Calculated properties

r2SCAN gives HfZr₂TiO₈ (#115) a ΔHf of -3.6 eV/atom.
r2SCAN gives K₅NBr₂ (#123) (remark: doubtful: it includes the strain energy of another functional's geometry) a ΔHf of -0.8 eV/atom.
PBE gives AuCuSn₂ (#164) (remark: doubtful: it includes the strain energy of another functional's geometry) a ΔHf of -0.1 eV/atom.
PET-OMat-S+D3(BJ) (machine-learned potential) gives Zn₂SeTe (#6) a ΔHf of -0.5 eV/atom.
r²SCAN+rVV10 predicts that CdGeO2 (P4/nmm) has a ΔHf of -0.9 eV/atom.
MACE-MPA-0 (machine-learned potential) gives MgHgTe₂ (#123) a ΔHf of -0.4 eV/atom.
SevenNet-0 (machine-learned potential) predicts that CoPtAl (F-43m) has a ΔHf of -0.2 eV/atom.
PET-OMat-S (machine-learned potential) gives RuPtGa₂ (#123) a ΔHf of -0.5 eV/atom.
MACE-MPA-0 (machine-learned potential) predicts that Ta₄SSe₇ (#156) (remark: doubtful: it includes the strain energy of another functional's geometry) has a ΔHf of -0.8 eV/atom.
MACE-MPA-0+D3(BJ) (machine-learned potential) gives InAlO₃ (#12) a ΔHf of -2.5 eV/atom.
MACE-MPA-0 (machine-learned potential) gives wurtzite GeC (P63mc) a ΔHf of 0.4 eV/atom.
PBEsol gives Cr6PAs5 (R32) a ΔHf of -0.2 eV/atom.
r2SCAN predicts that ScAlO₃ (#140) has a ΔHf of -3.4 eV/atom.
SevenNet-0+D3(BJ) (machine-learned potential) gives BaSrF₄ (#74) a ΔHf of -3.9 eV/atom.
When Mg3Bi2 (P-3m1) is measured, the formation enthalpy is -36.5 kcal/mol. PW91 gives alpha-Mg₃Bi₂ (#164) a ΔHf of -0.2 eV/atom.
PBEsol predicts that GaAlO3 (R3c) has a ΔHf of -2.5 eV/atom.
LDA predicts that VMoAs₂ (#156) has a ΔHf of -0.4 eV/atom.
SevenNet-l3i5 (machine-learned potential) predicts that CdSiAsCl (P3m1) (remark: doubtful: it includes the strain energy of another functional's geometry) has a ΔHf of 0.0 eV/atom.
PW91 gives TaNb₂CN₂ (#187) (remark: doubtful: it includes the strain energy of another functional's geometry) a ΔHf of -1.0 eV/atom.
PBE predicts that HfTi4Al2N7 (R3m) has a ΔHf of -1.5 eV/atom.
PBE predicts that CdGe₂SiTe₅ (#156) (remark: doubtful: it includes the strain energy of another functional's geometry) has a ΔHf of 0.0 eV/atom.
PET-MAD-S 1.6 (machine-learned potential) gives Hf₄WSi₅ (#166) a ΔHf of -0.4 eV/atom.
PBEsol predicts that PdIrSi₂ (#25) has a ΔHf of -0.6 eV/atom.
PBEsol predicts that CoPt₃Ge₂Si₂ (#6) (remark: doubtful: it includes the strain energy of another functional's geometry) has a ΔHf of -0.6 eV/atom.
PBE predicts that La₂Ni₂In (#55) has a ΔHf of -0.5 eV/atom.
LAK gives Fe₃Sn (#225) (remark: doubtful: it includes the strain energy of another functional's geometry) a ΔHf of 0.3 eV/atom.
PBEsol predicts that WMo (#65) has a ΔHf of 0.0 eV/atom.
SevenNet-0 (machine-learned potential) predicts that BaHfO₂S (#123) has a ΔHf of -2.8 eV/atom.
PBE gives MnFeCo₂Ni₄ (#25) a ΔHf of -0.1 eV/atom.
As measured, BiAsO4 (phase not stated) has a formation enthalpy of -795.21 kJ/mol, or -1.3736 eV/atom (298.15 K). MACE-MPA-0 (machine-learned potential) gives BiAsO4 (Cmmm) a ΔHf of -1.2 eV/atom.
PW91 gives CaZn₂AsBi (#156) (remark: doubtful: it includes the strain energy of another functional's geometry) a ΔHf of -0.4 eV/atom.
PBEsol predicts that Cs₂Ge₂Cl₅Br (#65) has a ΔHf of -1.4 eV/atom.